Calculations on a Hf vacancy defect complexed with Ti substituting for Hf (Vac$_\text{Hf}$–Ti$_\text{Hf}$) in monoclinic hafnium(IV) oxide [P2$_1$/c, no. 14] with DFT-HSE06 (remark: the host may rearrange around Ti_Hf–v_Hf(-1); Ti_Hf–v_Hf can rearrange into a lower defect; the host may rearrange around v_Hf(-1)) yield a pair binding energy (positive if bound) for Ti$_\text{Hf}^{×}$ + Vac$_\text{Hf}$′ -> (Ti$_\text{Hf}$–Vac$_\text{Hf}$)′ of 0.49 eV.